We ran DFT (r2SCAN) on interstitial N$_2$ in a-InGaZnO$_4$ (charge 0, as an N2 molecule, with N bonded to Zn at 2.20 Å, and N bonded to In at 2.60 Å) (remark: a learned potential made the glass) and found that its N-N bond length is 1.095 Å, its highest harmonic wavenumber of the defect's atoms, with the host held is 2370 cm-1 and its mean Bader charge of that N is -0.06 e.